First-principles data

| Compound | Symmetry | Case | Theory | Volume [A^3/atom] |
|---|---|---|---|---|
| ZrTa3Si4Te4 | I4mm, no. 107 | +2.4% biaxial strain in the (001) plane | r²SCAN+D3(BJ) | 22 |
| Ag7TaO6 | R3 | - | MACE-MPA-0+D3(BJ) (machine-learned potential) | 16 |